Calculated properties

Calculations on Al₃As₂In₄P₅ (R3m, No. 160) with DFT (r2SCAN) (remark: without LO-TO splitting) yield an ω_max(Γ) of 451 cm-1.
Calculations on ordered Mg₀.₅Zn₀.₅Hf₀.₅Ti₀.₅N₂ (P2/m, No. 10) with DFT (r2SCAN) (remark: doubtful) yield an average high-frequency dielectric constant of 9.508 and a mean long-wavelength refractive index of 3.084.
Calculations on Ba₂MgSe₆SrZn₂ (C2/m, No. 12) with DFT (PBEsol) (remark: without LO-TO splitting) yield an ω_max(Γ) of 239 cm-1.
With HSE06+BSE, we obtain for BaBr₃Cs (R3̄c, No. 167) an index of refraction at 589 nm (excitons included) of 1.842.
Calculations on CSeY₂ (P6₃/mmc, No. 194) with DFT (r2SCAN) yield a V/N of 20.3 Å³/atom.
With DD-r2SCANH, we obtain for Cl₄In₂Mg (C2/m, No. 12) a computed band gap Eg of 4.08 eV.
Calculations on potassium hexafluoroantimonate(V) (KSbF₆) (Fm3̄m, No. 225) with DFT (r2SCAN) (remark: without LO-TO splitting) yield an ω_max(Γ) of 663 cm-1.
Calculations on Au₂K (Imma, No. 74) with DFT (PBEsol) yield a bulk modulus K of 51 GPa.